r²SCAN predicts that Ti-site Pd in amorphous Ti35Al15N50 (averaged over sites) (remark: not checked against measurements; a learned potential made the glass; some hops differ from the host atom's; only 1 site gave a value; sites were chosen for an easy hop of the host's atom) has an impurity–vacancy binding energy with a neighboring V_Ti (positive values mean attraction) of -0.23 eV and a ΔE_a vs Ti self-diffusion, vacancy hop (barrier difference − binding) of 0.15 eV.
r²SCAN+rVV10 on rescaled PBEsol geometries gives the [010] step on the (100) surface of Co (Fm-3m) (obtained from the unreconstructed stepped (501) surface with single-layer steps and 8.7 Å terraces) (remark: this method missed its lab check) a step formation energy E_step per unit cell along the step of 636 meV and a formation energy per unit length of step edge of 181.6 meV/Å.
r²SCAN ΔSCF gives a Ga atom (with a share of the trapped electrons; neighbours O at 1.85, 1.94, 2.00 and 2.08 Å; nearest metal In at 2.89 Å; 1.77 Å from the defect) at an O vacancy (charge 0; the missing O was bonded to 2 In, 1 Ga and 1 Zn; nearest metals In at 1.7 Å, Ga at 1.8 Å, Zn at 2.2 Å, In at 2.4 Å and In at 3.4 Å) in amorphous In-Ga-Zn oxide (In:Ga:Zn = 3:2:1) (remark: not checked against measurements; a learned potential made the glass) a XPS chemical shift ΔE_b of the Ga 2p level relative to its mean in the defect-free film of -0.34 eV.
rev-vdW-DF2 gives EtSH adsorbed on bare tetragonal W2N(001), of the β-Mo2N type (molecular adsorption, coverage 0.68 nm⁻²) (remark: the same calculation in r2SCAN+rVV10 missed its lab check; the surface is metastable, as it has a lower form; at best metastable, as a reacted form is lower in r2SCAN+rVV10) an electronic adsorption energy ΔE_ads, exothermic negative of -1.49 eV.
HSE gives the F(O)–H(i) pair in zircon-type ZrSiO4 (charge +1, spin 1/2, about C1 symmetry, nucleus: Si with 4 O at 1.60 to 1.73 Å, 3.11 Å from the atom with the most spin) (remark: this charge is never the stable one; the isotropic part lacks core polarization) a ²⁹Si a_iso of -1.52 MHz and an anisotropic ²⁹Si hyperfine constant b (A∥ = a + 2b) of -0.34 MHz.
HSE gives Ge on Zr's site next to a vacancy of O in monoclinic ZrO2 (P21/c) (charge -1, spin 1/2, on the O site with 3 Zr at a mean 2.09 Å, about C1 symmetry, nucleus: O with 1 Ge at 1.88 Å and 2 Zr at 2.05 to 2.16 Å, 1.88 Å from the atom with the most spin) a PAW-sphere p spin population of the atom of 0.021 electrons.
HSE06-D3(BJ)//r²SCAN+rVV10 predicts that the reaction N-H* + SiH3(NiPr2) → N-SiH3* + HNiPr2 (first ligand exchange) on aminated monoclinic HfO2(001), with 3.8 bridging NH2 and 3.8 bridging OH per nm² (simulation box cross-sectional area: 1.06 nm2) (remark: r2SCAN+rVV10 missed its lab check on barriers; the path ends above the lowest product, and the step's own rise may be far lower) has a largest energy rise from any state to any later state along the reaction coordinate, including product desorption of 1.42 eV.
r²SCAN-D4//ωB97X-D3(BJ) gives the gas-phase dissociation Zr(NMe2)3(O2CH) → Zr(NMe2)3 + O2CH (remark: not checked against measurements) a bond cleavage energy at 0 K of 5.34 eV.
r²SCAN ΔSCF predicts that a Ga atom (with a share of the trapped electrons; neighbours O at 1.84, 1.97 and 2.02 Å; nearest metal Zn at 2.58 Å; 1.48 Å from the defect) at an O vacancy with one H 2.3 Å away (charge -1; as H on metal; the missing O was bonded to 1 In and 2 Ga; the metals nearest to the vacant site are Ga at 1.5 Å, Zn at 1.6 Å, Zn at 2.3 Å, Ga at 2.5 Å and Ga at 3.0 Å) in amorphous InGaZnO4 (remark: not checked against measurements; a learned potential made the glass; metals trap two of the electrons, and in HSE06 such forms are almost never as stable as charge +1; without the cell's charged background, about 0.2 eV higher per unit of positive charge) has a XPS chemical shift ΔE_b of the Ga 2p level relative to its mean in the defect-free film of -0.51 eV.
GGA-PBEsol predicts that the silver (111) surface under a 1.5% biaxial tension has a vacuum work function of 4.55 eV.
HSE06 on r²SCAN+rVV10 geometries gives a 4-layer GaS stack in AbbA BccB CbbC AccA stacking order (anion positions in capital letters, lowest atomic plane first) (remark: not checked against measurements) an E_VBM(Γ) − E_vac (top side) of -6.272 eV, a fraction of the VBM state localized on layer 1 from the bottom of 13 %, a fraction of the VBM state localized on layer 2 from the bottom of 37 %, a fraction of the VBM state localized on layer 3 from the bottom of 37 %, a fraction of the VBM state localized on layer 4 from the bottom of 13 % and an E_CBM at M w.r.t. the vacuum above the top surface of -3.730 eV.
r²SCAN predicts that the Be(B)–N(B) pair in h-BN (P63/mmc) (at the measured lattice, charge +1, Cs symmetry, atom: the defect's N, with 3 N as neighbours) has a single-atom spring constant k_max along the stiffest direction with all other atoms clamped of 70.8 eV/Å², an on-site IFC (intermediate axis, other atoms fixed) of 57.7 eV/Å² and a lowest eigenvalue of the single-atom Hessian (all other atoms frozen) of 19.3 eV/Å².